Within BLYP, ScO2 (C2/m) (+2.4% biaxial strain in the (001) plane) is found to have a computed smallest direct gap of 3.513 eV.
cubic TlY3 (Pm-3m, cubic) ((111) in-plane biaxial strain of -0.75%) was studied in r2SCAN meta-GGA (remark: without LO-TO splitting), where its highest zone-center phonon equals 173 cm-1.
rhombohedral SiNH6F (R3m, rhombohedral) was studied in rev-vdW-DF2 (remark: doubtful: two programs disagree under rev-vdW-DF2), where its volume equals 10 Å³/atom.
zinc-blende MnTe ((111) in-plane biaxial strain of -1.5%) was studied in DFT (PBEsol), where its lattice constant a equals 6.211 Å, its density equals 5.062 g/cm³, its mean distance to the nearest neighbour equals 2.689 Å, its shortest distance from Te to its first shell of neighbours equals 2.689 Å, its longest distance from Te to its first shell of neighbours equals 2.694 Å and its strain normal to the (111) plane equals 1.500 %. Experimentally, unstrained MnTe (hexagonal, P63/mmc) has a density of 6 g/cm³ (298 K). Experimentally, unstrained MnTe (α, zinc blende, F-43m) has a = 6.338 Å (298 K).
monoclinic In8AsP3Sb4 (C2, monoclinic) was studied in r2SCAN meta-GGA, where its volume equals 30 Å³/atom.
hexagonal AlCu2Ca (P6_3/mmc, hexagonal) was studied in DFT-LDA, where its density of states within about 0.2 eV of the Fermi level equals 0.451 states/eV per atom.
Within r2SCAN meta-GGA, orthorhombic WBi2O6 (Aea2, orthorhombic) ((100) in-plane biaxial strain of +2%) is found to have a hole mass (harmonic mean over directions) of 4.267 m_e, an energy relative to the unstrained cell of 4.274 meV/atom and a mean in-plane stress, positive in tension of 2.374 GPa.
Within AM05, cubic Pt6Sc2B (Fm-3m, cubic) is found to have a volume of 15 Å³/atom.
monoclinic Fe4Mo3NbTi4 (P2/m, monoclinic) (under 4 GPa pressure) was studied in r2SCAN meta-GGA, where its volume equals 14 Å³/atom.
tetragonal ordered Nb0.8Ta0.2C (I4/m, tetragonal) was studied in HSE06 hybrid DFT, where its computed band gap equals 0.0 eV.
tetragonal PbAg8 (I4/mmm, tetragonal) was studied in MACE-MPA-0 (machine-learned potential), where its bulk modulus equals 66 GPa.
Within r²SCAN+rVV10, Sn4S2OSe3Te2 (Pm) (remark: doubtful: two programs disagree under rev-vdW-DF2) is found to have a lattice constant c of 12.52 Å.
Within DFT (PBEsol), trigonal Ni2IrRu7 (P3m1, trigonal) is found to have a volume of 13 Å³/atom.
orthorhombic WLaO4 (Cmmm, orthorhombic) was studied in MACE-MPA-0 (machine-learned potential), where its bulk modulus equals 147 GPa.
Within r2SCAN meta-GGA, Au2AgIn (I4/mmm) (on the lattice of Au2CuIn) is found to have a density of states within about 0.2 eV of the Fermi level of 0.252 states/eV per atom and a mean Fermi velocity of 14.62 10⁵ m/s.
tetragonal Ga4Cu8Mn2TiZr (I4/mmm, tetragonal) was studied in PET-OMat-S (machine-learned potential), where its formation energy equals -0.1 eV/atom.